DFT results

(100) RuO2 surface [P4_2/mnm], 8.9 Å film
functional: DFT (PBEsol)
E_vac − E_F: 5.6 eV
measured: RuO2 (P42/mnm): work function = 4.9 eV

Ca2PdCuAl4 [Amm2], neutral Al monovacancy (12-fold site), 32-atom cell
functional: HISS
electronic density of states near the Fermi level (within about 0.4 eV): 0.343 states/eV per atom

SrLaRh2N2 [P-4m2], substitutional P on the N site, 1 in 8
functional: DFT (PBEsol)
electronic density of states near the Fermi level (within about 0.4 eV): 0.418 states/eV per atom

Ag3SiTe4 [I-42m], As substituting for Si, 1 in 5
functional: r2SCAN meta-GGA
energy of substitution: 0.6 eV

WB2 [R-3m]
functional: BLYP
remark: doubtful: it includes the strain energy of another functional's geometry
formation enthalpy: -0.2 eV/atom

Y2FeIrGa4 [Amm2], neutral Fe antisite on the Ga site (next to 1 Fe, 1 Ga and 2 Ir), 32-atom cell, from the pure elements
functional: DFT (PBEsol)
remark: not the ground state
ΔE_f: 1.2 eV

VCo3 [Pm-3m], (111) surface, 4.0 Å film
functional: MEAM (force field)
surface energy: 2.0 J/m²

CaIn2PbBr6 [R3], neutral In monovacancy (site 1 of 2), 30-atom cell, from the pure elements
functional: r2SCAN meta-GGA
ΔE_f: 1.2 eV